First-principles data

## CsGeI$_{2}$Br [Pmmm, No. 47], (001) in-plane biaxial strain of +2%
PET-OMAD-S (machine-learned potential) results
lowest zone-center optical phonon frequency (negative if imaginary): -107.9 cm^-1

## Ba$_{2}$SnTiO$_{6}$ [Fm$\bar{3}$m, No. 225], (001) in-plane biaxial strain of -1%
rigid-ion Morse (force field) results
lowest zone-center optical phonon frequency (negative if imaginary): 125.6 cm^-1

## MoSSe [P6$_{3}$mc, No. 186], +0.8% [1$\bar{1}$00] uniaxial strain
GFN1-xTB (tight binding) results
remark: doubtful: it relaxed to a cell whose proportions differ from the given one's by over 8%
lowest zone-center optical phonon frequency (negative if imaginary): 17.60 cm^-1

## AlGa$_{5}$Se$_{6}$, freestanding sheet, isotropic in-plane strain of -0.75%
PBE results
lowest zone-center optical phonon frequency (negative if imaginary): 52.94 cm^-1